{"formula": "Pt(100) with a single Pt adatom", "xc": "r²SCAN+rVV10", "nearest-neighbour distance to Pt at the saddle point for the most facile hop [Å]": 2.45, "adatom height at the transition state of the easiest hop, relative to the clean surface's outermost atom [Å]": 1.87, "Bader charge at the transition state for the most favourable hop [e]": -0.06, "absolute Hirshfeld spin moment of the adatom at the saddle point of the easiest hop [Bohr magnetons]": 0.00}
{"formula": "reaction RhCp(CO)2* → Rh(CO)2* + (Cp)* on Si-terminated MnP-type RhSi(011) (axes b < a < c)", "xc": "harmonic transition-state theory on RPBE//rev-vdW-DF2", "remark": "the saddle is mainly another motion than the bond's breaking", "decadic logarithm of the forward rate coefficient in s⁻¹ at 200 °C": 6.4, "decadic logarithm of the forward rate coefficient in s⁻¹ at 300 °C": 7.4, "decadic logarithm of the forward rate coefficient in s⁻¹ at 400 °C": 8.1, "lg(k_rev/s⁻¹) at 300 °C, site-normalised, unit coverages": -1.6, "base-10 logarithm of the reactive sticking coefficient at 300 °C": -7.4}
{"formula": "orthorhombic Pt1 Si1", "sg": "Pnma, #62", "case": "O interstitial defect", "xc": "r²SCAN + defect scattering theory", "remark": "not checked against measurements; the crystal distorts easily, so it may depend on the cell; may depend on the cell's size", "isotropic average of the dilute-limit defect resistivity per at.% [μΩ cm per at.%]": 28.3}
{"formula": "pristine (100) surface of TiN", "case": "MoCl5 adsorbed on a full inhibitor layer of acetylacetone (enol) (bound by Hacac → C5H7O2* + ½ H2; 3.4 per nm²), less one molecule per cell,, 1.78 nm² surface unit cell", "xc": "r²SCAN+rVV10", "remark": "not checked against measurements", "adsorption energy for molecular (undissociated) adsorption, negative if favourable [eV]": -3.80}